{"compound": "MgFe2PdO6", "space_group": "R3", "system": "transition: Néel", "method": "HSE06 fit to orders", "mean-field Néel temperature T_N from HSE06 energy mapping [K]": 132, "HSE06 Weiss constant from a fit to ordered spin states [K]": -10, "width of the magnon spectrum from mapping HSE06 energies of magnetic orders onto a spin model [meV]": 19, "magnon velocity from HSE06 energy mapping [km s⁻¹]": 4.5}